First-principles data

Formula & Symmetry & Case & Theory & Remark & Result \\
\hline
hydroxylated α-cristobalite SiO$_2$(101) (single silanols, 4.9 OH/nm²) & - & band of the symmetric N-C stretch of CH3 bonded to N (mixed with the rock of CH3 bonded to N; Si-N stretch of N bonded to two C and Si; the higher in wavenumber of 2 such; one mode per cell) at the reacting site after the step O-H* + SiMe2(NMe2)2 → O-SiMe(NMe2)2* + CH4, 1.6 nm² cell & rev-vdW-DF2 & not checked against measurements; the product may have lower forms & infrared intensity I$_⊥$ (per cell, field perpendicular to the surface plane) 30 km/mol \\
OH/4H-SiC(0001) (1 ML, Si on-top sites) & - & band of the O-H stretch of hydrogen-bonded OH bonded to Si (the 3rd highest in wavenumber of 3 such; one mode per cell) at the reacting site after the step O-H* + Hf(NMe2)4 → O-Hf(NMe2)3* + HNMe2, 1.0 nm² cell & rev-vdW-DF2 & an idealized termination; the product may have lower forms & bond length averaged over the stretching bonds 1.058 Å \\
InGaZnO4 & P2/m & Al on Ga's site next to interstitial O, with its cations ordered, net spin 1 μB at charge -1 and 0 μB at charge -2, in a metastable form at charge -2 & HISS & one charge is never the lowest (negative U); the pair isn't bound at some charges; such values missed their lab check & structural relaxation energy of the q = -1 state from the atomic positions of the q = -2 state 1.58 eV; structural relaxation energy of the q = -2 state from the atomic positions of the q = -1 state 2.11 eV \\
rutile GeO$_2$ & P4$_2$/mnm & Al-F pair (Al$_{\mathrm{Ge}}$–F$_{\mathrm{O}}$), in its lowest form at each charge & r²SCAN & not checked against measurements & minimum principal component of the elastic dipole tensor for q = 0 (positive = expansive) -2.9 eV; intermediate principal elastic dipole component, charge 0 (sign convention: positive = expansive) -0.7 eV; P$_1$ in the 0 charge state (elastic dipole principal values ordered P$_1$ ≥ P$_2$ ≥ P$_3$, positive for dilatation of the crystal) 5.5 eV \\
TaN(001)/a-Al$_2$O$_3$/TaN(001) stack with 4.8 extra O atoms per nm² & - & Al atom (bonded to 5 O at 1.90 to 1.97 Å and 1 F at 1.91 Å; bonded to the added F; 4.0 Å into the amorphous Al2O3 from the electrode's outer plane) at F on O's site (2.1 Å into the amorphous Al2O3 from the electrode's outer plane) in a stack & r²SCAN & one small model of the interface; the stack has a lower, rebuilt form & ground-state atoms-in-molecules (AIM) charge on Al 2.60 e; number of electrons gained by the core-ionized atom in bands within ~1 eV of E$_F$ 0.00 \\
bare Ge(100), with buckled dimers (p(2×2)) & - & C atom (in C4H10AlO; bonded to 3 H and C; one of 2 alike) of the adsorbed product of the step AlMe2(OiPr) → AlMe(OiPr)* + Me*, coverage 0.78 per nm² & HSE06 ΔSCF on r2SCAN+rVV10 geometries & its lab check passed, but had no case like this; the product may have lower forms & C 1s binding energy (referenced to the vacuum level of the adsorbate-free surface, calibrated to one measured line) 289.92 eV \\
ζ-Nb$_2$O$_5$ & - & Pt in an interstitial position & DD-RSH-CAM & a lower state may be missing; spin-orbit coupling matters here, and is left out; less sure for a partly filled d or f shell; an unsure finite-size correction; a charge may not be stable; the carriers may be the host's own; this method missed its lab check & transition level (6+/5+) above E$_v$ 0.97 eV; transition level (6+/5+) below E$_c$ 3.85 eV \\
hydroxylated rutile SnO2(110), with 4.7 terminal OH and 4.7 bridging OH per nm² & - & etch step *Sn + *OH + HBr(g) → *Sn-Br + H2O(g) (HBr turning OH into H2O), 1.29 nm² cell & RPBE//r2SCAN+rVV10 & not checked against measurements; a higher saddle may lie on the way; a lower path may exist; may be too low, as electrons may enter the slab's coarsely sampled conduction band; sensitive to the slab's thickness; the saddle covers only a later part of the step & E$_a$ from the start of the path 0.75 eV \\
heavily doped InP (F-43m) with 1.56% substitution of In by Sc ([Sc] = 3.1×10²⁰ cm⁻³) & - & periodic array of neutral dopants, at the undoped r2SCAN+rVV10 lattice, no spin-orbit coupling & LAK on r2SCAN geometries & not checked against measurements & shift of the valence band maximum on doping, referenced to the host atomic cores -0.029 eV; unfolded spectral weight of the valence band maximum 97 %; scandium character of the valence band edge 1.0 %; change in CBM energy due to doping, with the host atom cores as reference 0.029 eV; remaining spectral weight at the bottom of the conduction band 98 %; projection of the CBM state onto Sc 0.1 % \\
indium gallium oxide (amorphous, 1 In per 5 Ga) & - & Ga atom (bonded to 5 O; 3.00 Å from the defect) at interstitial H (charge -1; as a hydroxyl; nearest metals Ga at 2.5 Å, Ga at 2.5 Å, Ga at 2.6 Å, Ga at 2.6 Å and Ga at 3.0 Å) & r²SCAN & not checked against measurements; a learned potential made the glass; metals trap two of the electrons, and in HSE06 such forms are almost never as stable as charge +1; without the cell's charged background, about 0.2 eV higher per unit of positive charge; with the core hole its sign may differ & initial-state Ga 1s binding energy relative to the average for gallium in the defect-free film -0.31 eV; initial-state contribution to the Ga 1s binding energy shift, referenced to the same atom with no defect present -0.24 eV \\
reactant complex (RC) of the silylation AlCl₃(g) + Si₂Cl₆(g) → Al(SiCl₃)Cl₂(g) + SiCl₄(g) & - & singlet & ωB97X-D3(BJ) & - & Al–Cl distance (bond broken in the reaction) 2.10 Å; Al–Cl Mayer BO (bond cleaved in the reaction) 1.11; internuclear distance R(Si-Si) of the bond that undergoes scission 2.34 Å; Mayer bond order of the Si-Si bond cleaved in the reaction 0.89; Al–Si distance (bond formed in the reaction) 3.64 Å; Mayer bond order of the Al–Si bond formed in the reaction 0.00 \\
aluminum and vanadium co-doped tetragonal-phase Hf$_{0.5}$Zr$_{0.5}$O$_2$ (P42/nmc), at 9.38% and 9.38% of cation sites, respectively & - & stress-free, one quasi-random Hf13Zr13Al3V3O64 cell & r2SCAN+rVV10 & the tetragonal cell is distorted, and is tetragonal only on average & density 7.466 g/cm^3; effective infrared-active mode frequency 280 cm⁻¹ \\
gaseous YCp2Br⁻ & - & doublet, anion of: bromobis(cyclopentadienyl)yttrium & ωB97X-D3(BJ) & - & Hirshfeld charge of the yttrium atom 0.29 e; partial charge per Cp ligand (Hirshfeld) -0.44 e; Hirshfeld charge of the bromine atom -0.42 e; integrated spin density on the Y atom (Hirshfeld partitioning) 0.67; Hirshfeld spin population on each cyclopentadienyl ligand 0.16; integrated spin density on the Br atom (Hirshfeld partitioning) 0.02 \\
aqueous [CrI(H$_2$O)$_5$]²⁺ ion & - & octahedral, quartet & B3LYP-D4/C-PCM with 12 explicit outer waters & - & average first-shell Cr–I distance 2.752 Å; mean Cr–O(aqua) distance 2.007 Å; number of solute–H···OH₂ hydrogen bonds to the outer waters 9; number of hydrogen bonds donated to the solute by outer-shell water molecules 2 \\
w-AlN & - & B-Sc pair (B$_{\mathrm{Al}}$–Sc$_{\mathrm{Al}}$), charge +1, spin 1/2, about Cs symmetry, nucleus: Al with 4 N at 1.87 to 1.93 Å, 1.93 Å from the atom with the most spin & r2SCAN on HSE06 geometries & the isotropic part lacks core polarization & ²⁷Al Fermi contact coupling A$_{iso}$ -24.2 MHz; ²⁷Al anisotropic hyperfine constant b (A∥ = a + 2b) 0.97 MHz \\
aqueous-phase B–O bond breaking in the B(OH)F-OSi(OH)$_3$ borosilicate-glass cluster model by anionic OH⁻ with N(CH$_3$)$_4$⁺ & - & 3 further explicit waters, etchant at 1 mol/L, its parts already together, associative path & r2SCAN-D4/SMD//B3LYP-D4 & this method missed its lab check & ΔG‡ at 25 °C (maximum rise in G from the reactants or any prior minimum) 52.7 kJ/mol; base-10 logarithm of the per-bond Eyring rate in s⁻¹ at 25 °C and a pre-associated etchant concentration of 1 mol L⁻¹ 3.6 \\
diamond (C) & - & Al-Be pair (Al$_{\mathrm{C}}$–Be$_{\mathrm{C}}$), charge 0, spin 1/2, about Cs symmetry, nucleus: Be with 6 C at 1.63 to 1.89 Å and 1 Al at 1.94 Å, part of the defect, 3.4 Å from the atom with the most spin & HSE & - & ⁹Be hyperfine eigenvalue with the smallest magnitude 0.08 MHz; ⁹Be hyperfine tensor principal value intermediate in absolute size 0.78 MHz; principal ⁹Be hyperfine coupling largest in magnitude 1.21 MHz \\
adsorbate-free Cu(111) & - & F atom (bonded to Sn, and to 2 Cu of the surface) of intact adsorbed SnF4, coverage 1.14 per nm² & r2SCAN+rVV10 & partly dissociated, with a bond stretched by over 18% & fluorine–tin bond length 2.21 Å; length of the shortest bond from fluorine to surface copper 2.22 Å; max. F-Cu bond length (adsorbate-substrate) 2.26 Å; height h above the top non-H atom of the adsorbate-free slab 1.7 Å \\
Si-O bond-breaking step in wet etching of low-k SiCOH (modeled by the Si(CH$_3$)(OH)$_2$-OSiH$_3$ cluster) by aqueous HF$_2$⁻ & - & 4 further explicit waters, etchant at 1 mol/L, associative path & ωB97M-V/C-PCM//B3LYP-D4 & this method missed its lab check & ΔG$_{RC}$ relative to isolated reactants (T = 25 °C) 10.6 kJ/mol; relative Gibbs energy of TS1 (Si-F formation, 25 °C, separated reactants taken as zero) 55.8 kJ/mol; ΔG(INT) vs. separated reactants (adduct, 25 °C) 45.5 kJ/mol; Gibbs free energy of TS2 (Si–O bond cleavage with H transfer) relative to the separated reactants at 25 °C 57.0 kJ/mol; G(product complex) − G(separated reactants) at 25 °C 19.1 kJ/mol \\
the reaction CN* → C* + N* on Al/Co-terminated CoAl(110) precovered with 3.3 I per nm² & - & 0.91 nm² cell & r2SCAN+rVV10//rev-vdW-DF2 & not checked against measurements; the slab's lower magnetic state isn't used & energy change of the surface reaction, each species adsorbed on its own 0.18 eV \\
reaction Rh(MeCp)(chd)* → Rh(MeCp)* + chd* on Rh(111) precovered with 7.6 CO per nm² & - & 1.57 nm² cell, chd: 1,3-cyclohexadiene & rev-vdW-DF2 & this method missed its lab check on clean surfaces' barriers; the barrier may be too high, as the path starts above the reactants' lowest state & activation energy from the adsorbed reactant 1.25 eV \\
Pb adatom on single-layer 1T-SnS$_2$ & - & - & r2SCAN+rVV10 & may depend on the cell and k-mesh & adatom–S bond length (shortest) at the lowest-barrier diffusion transition state 2.66 Å; height above the topmost atom of the clean surface at the saddle point of the lowest-barrier hop 1.88 Å; Bader charge at the transition state of the lowest-barrier hop 0.88 e; adatom spin moment magnitude (Hirshfeld) at the lowest-barrier hopping saddle point 0.35 μB \\
reaction Al(iPr-amd)(C2H5)* → Al(iPr-amd)* + C2H5* on Al-terminated NiAl(100) & - & iPr-amd: N,N'-diisopropylacetamidinate & harmonic transition-state theory on RPBE//rev-vdW-DF2 & the barrier may be far too high, as the top wasn't joined to the reactant; no saddle, as the path falls straight to the products & log10 k$_{fwd}$ (s⁻¹) at 200 °C 12.7; log10 k$_{fwd}$ (s⁻¹) at 300 °C 13.1; log10 k$_{fwd}$ (s⁻¹) at 400 °C 13.1; lg(k$_{rev}$/s⁻¹) at 300 °C, site-normalised, unit coverages 12.2 \\
free-standing (100) slab of polar orthorhombic (Pca21) HfO$_2$ with 6 cation layers & - & polar axis c, 1×2 cell, bare, doped with 1 Y for Hf and 1 interstitial H per 51 Å² cell, dopants in the second cation layer & one-shot HSE06 on r2SCAN+rVV10 orbitals and geometries & the same calculation in r2SCAN+rVV10 missed its lab check; includes a move of the H to the surface; the doped film is only metastable with the dopants in the middle & Y seg. energy vs. mid-slab position (favourable when negative) -1.062 eV per Y \\